Computed values

Task: estimate the PBEsol ΔSCF on r²SCAN+rVV10 geometries result for an O atom (bonded to C and Ni; one of 2 alike) of gaseous bis(1-dimethylamino-2-methyl-2-propoxo)nickel (Ni(dmamp)2) (molecule in vacuo) (remark: its lab check passed, but lacked some of these elements).
Answer: vacuum-referenced O 1s core-level binding energy calibrated against one experimental peak 535.22 eV and XPS chemical shift of O 1s vs. O bonded to 2 H in H2O(g) -4.68 eV

Task: estimate the r²SCAN result for a Zn atom (bonded to 6 O; to 4 O without the defect; 3.81 Å from the defect) at an O vacancy holding one H (charge +1; as H on metal; the missing O was bonded to 3 In and 1 Zn; nearest metals Zn at 1.9 Å, In at 2.2 Å, In at 2.4 Å, In at 2.6 Å and In at 3.5 Å) in a-In–Ga–Zn–O with cation ratio In:Ga:Zn = 2:1:1 (remark: such values missed their lab check; a learned potential made the glass).
Answer: nuclear quadrupole coupling constant C_Q of ⁶⁷Zn 16.5 MHz and asymmetry ηQ of the quadrupole coupling tensor 0.83

Q: What does ωB97M-V//ωB97X-D3(BJ) give for the gas-phase dissociation tBuSH⁺ → CH3C(CH2)(CH3)SH + H⁺ (parent molecule: tert-butanethiol) (remark: not checked against measurements)?
A: The dissociation energy at 0 K is 8.81 eV.

Task: estimate the r²SCAN+rVV10 result for the reaction O-[C4H12NSi]* + TiCl4 → O-TiCl3* + [C4H12NSi]Cl* at a full inhibitor layer of bis(dimethylamino)dimethylsilane (bound by SiMe2(NMe2)2 + H* → SiC4H12N* + C2H7N; 2.0 per nm²) on amorphous TiO2 with 4.1 OH per nm² (1.46 nm² cell) (remark: one patch of a glass that a learned potential made).
Answer: Bader partial charge on the reacting O atom in the transition-state structure -1.26 e, Bader partial charge on the reacting Si atom in the transition-state structure 2.98 e, Bader partial charge on the reacting Ti atom in the transition-state structure 2.16 e and Bader partial charge on the reacting Cl atom in the transition-state structure -0.70 e

Q: What does rev-vdW-DF2 give for Al(N(CH3)2)(CH3)2 adsorbed on Mo(111)?
A: The shortest adsorbate-to-substrate Al–Mo bond distance is 2.72 Å, the shortest adsorbate-to-substrate C–Mo bond distance is 2.26 Å, the shortest adsorbate-to-substrate N–Mo bond distance is 2.23 Å, the internal Al-C bond length of the adsorbate is 2.23 Å, the internal Al-N bond length of the adsorbate is 1.96 Å and the internal C-N bond length of the adsorbate is 1.48 Å.

Q: What does r²SCAN on HSE06 geometries give for Ge on Si's site next to interstitial Si in diamond cubic Si (space group Fd-3m) (charge +1, spin 1/2, about Cs symmetry, nucleus: Si with 4 Si at 2.35 to 2.37 Å, 4.48 Å from the atom with the most spin, mean of 2 alike) (remark: this charge is never the stable one; the isotropic part lacks core polarization)?
A: The ²⁹Si isotropic hyperfine coupling constant is -62.7 MHz and the ²⁹Si anisotropic hyperfine parameter b (with A∥ = a + 2b) is -2.29 MHz.

Q: What does transition-state theory on RPBE//r²SCAN+rVV10 give for the ligand transfer F* + CCl4 → Cl* + CFCl3, which hands Cl to a top Zn atom (originally bonded to 4 F and 1 O) on fluorinated wurtzite ZnO(10-10), with 11.9 F per nm² (1.34 nm² cell) (remark: r2SCAN+rVV10 missed its lab check on barriers; a higher saddle may lie on the way; the surface is metastable, as it has a lower form)?
A: The lg(r/s⁻¹) per free surface site at 150 °C, starting from the gas at a pressure of 1 Torr is -17.4, the lg(r/s⁻¹) per free surface site at 250 °C, starting from the gas at a pressure of 1 Torr is -13.7 and the lg(r/s⁻¹) per free surface site at 350 °C, starting from the gas at a pressure of 1 Torr is -11.1.

Q: What does r²SCAN+rVV10 on rescaled PBEsol geometries give for the (7 -1 1)-oriented surface of TiN (space group Fm-3m) (unreconstructed vicinal with (100) terraces, next-to-lowest-energy edge termination in PBEsol with chemical potentials halfway between their limits, least coordinated site 3-coordinate Ti, 0.5 N missing per repeat compared with bulk and terraces) (remark: not checked against measurements; a single point with large forces left, so relaxing it would change the energy; run without spin, though a magnetic state lies lower)?
A: The surface formation energy (chemical potentials midway between the pure elements' limits) is 2.50 J m-2.

Task: estimate the harmonic transition-state theory on r²SCAN+rVV10//rev-vdW-DF2 result for the reaction Mo(NH2)F3* → Mo(NH)F3* + H* on Mo/N-terminated β-Mo2N(001) (remark: the same calculation in rev-vdW-DF2 missed its lab check on barriers; the program warned about an electronic state).
Answer: log10 of the site-normalized backward rate constant in s⁻¹ at unit coverages, 300 °C 1.2

Q: What does a collision-limit estimate on ωB97M-V//PBE0-D3(BJ) give for the gas-phase reaction [MoI4]2 → 2 MoI4 (remark: not checked against measurements; a ground state's spin is unsure; at the collision or kT/h limit)?
A: The maximum possible log10 k∞ at 300 °C, k∞ in s⁻¹ is 13.1.

Q: What does rev-vdW-DF2 give for the reaction Ir(EtCp)* + H* → Ir* + EtCpH* on Al/Ir-terminated IrAl(110) (EtCpH: 1-ethylcyclopentadiene) (remark: a much lower path may exist; DFT didn't follow the whole path)?
A: The transition-state Ir–C bond length for the bond being broken is 2.37 Å, the dTS(C-H), forming bond is 1.44 Å, the abs(ν_imag) at the TS, rigid slab is 576 cm⁻¹, the net charge on the adsorbate at the saddle point (Bader partitioning) is -1.23 e and the ZPVE correction to the forward barrier height is -0.06 eV.

Task: estimate the rev-vdW-DF2 result for the band of the antisymmetric Si-N stretch of N bonded to Hf and two Si (one mode per cell) at the reacting site after the step N-H* + Hf(OMe)4 → N-Hf(OMe)3* + MeOH on β-Si3N4(0001) surface terminated with 6.0 NH2 and 6.0 NH per nm² (cell area 1.5 nm²) (remark: not checked against measurements; the product may have lower forms).
Answer: infrared intensity per cell for polarization perpendicular to the surface 46 km/mol

Task: estimate the GGA-PBEsol result for migration of the Bi(Si)–V(Si) pair in 4H-SiC (path: the lowest for long-range travel within one plane, charge -2) (remark: a rival form or path lies close; the supercell may bias an open shell's anisotropy; not checked against measurements).
Answer: strain derivative of the migration barrier for biaxial strain in the (001) plane (tensile positive) 40 meV/%, minimum strain derivative of the migration barrier over orientations, uniaxial stress along [100] (tensile strain positive) -69 meV/% and upper limit over orientations of the slope of hopping barrier versus tensile strain, uniaxial loading along [100] 174 meV/%

Task: estimate the r²SCAN with a full core hole result for an O atom (neighbours Ga at 1.78 Å (which has 4 O), Zn at 2.02 Å (4 O), In at 2.18 Å (5 O); 2.22 Å from the defect) at an O vacancy (charge +2; the missing O was bonded to 2 In and 1 Ga; nearest metals In at 2.5 Å, In at 2.6 Å, Ga at 2.6 Å, Ga at 3.2 Å and Zn at 3.2 Å) in amorphous InGaZnO4 (cooled at 3 K/ps) (1 eV broadening, energy scale calibrated to ZnO's measured peak) (remark: not checked against measurements; a learned potential made the glass).
Answer: peak absorption cross section at the oxygen K edge (1st peak out of 4) 0.86 Mb, O K-edge XAS peak cross-section (peak 2 of 4) 0.77 Mb, O K-edge NEXAFS cross section at the 3rd of 4 maxima 0.79 Mb and peak absorption cross section σ_peak at the oxygen K edge (4th peak out of 4) 0.43 Mb

Q: What does LDA on r²SCAN+rVV10 geometries give for a freestanding ZrO2 membrane with (011) faces and 8 cation layers, derived from the polar oIII polymorph (Pca2_1) (P ∥ c, 3 H2O(ads) per face and 1 H⁺ transferred (+ face → − face) per 38 Å² cell) (remark: not checked against measurements; some molecules are loosely bound and turn easily; sensitive to the arrangement of H)?
A: The vacuum level difference between the polar faces (positive minus negative) is -0.30 eV.

Q: What does r²SCAN on HSE06 geometries give for interstitial Ge in zinc-blende SiGe (space group F-43m) (an ordered alloy, charge +1, spin 1/2, about Cs symmetry, nucleus: Ge with 3 Si at 2.39 to 2.42 Å and 1 Ge at 2.48 Å, 3.19 Å from the atom with the most spin) (remark: this charge is never the stable one)?
A: The spin density integrated over the atom's Voronoi cell is 0.028 electrons.